DFT results

r2SCAN gives yttrium fluoroselenide (YSeF) in P-6m2 a static relative permittivity of 17.0.
PBEsol predicts that Ra2LaSbO6 in R-3 (+1.5% uniaxial strain along [11-20], other dimensions held) has a static relative permittivity of 27.8.
PBEsol predicts that CaGeF6 in R-3 (on the lattice of SrGeF6) has a static relative permittivity of 5.1.
PBEsol gives BeHgZnTe3 in Imm2 (remark: doubtful) a static relative permittivity of 14.2.
r2SCAN gives K$_4$SiGeP$_4$ in I222 (ε_[001] = +2%, uniaxial) a static relative permittivity of 9.5.
r2SCAN predicts that BaAs$_2$B$_2$O$_7$ in R32 (using the BaSb$_2$B$_2$O$_7$ cell parameters) (remark: doubtful) has a static relative permittivity of 12.4.
LDA predicts that CaMg$_2$H$_6$ in P4/mmm ((110) biaxial strain, ε = +1.6%) has a static relative permittivity of 13.2.
r2SCAN predicts that BaSi4O9 in P-6c2 has a static relative permittivity of 7.9.
PBEsol gives RbKAuAs in P2$_1$/m (remark: doubtful) a static relative permittivity of 12.8.
PBEsol gives PbTiF$_6$ in Fm-3m (remark: doubtful: two programs disagree under PBEsol) a static relative permittivity of 13.4.
PBEsol predicts that La$_3$NOSeS in Cm has a static relative permittivity of 20.2.
r2SCAN gives Ga$_4$AlP$_4$As in Imm2 ((010) biaxial strain, ε = +1.6%) a static relative permittivity of 11.7.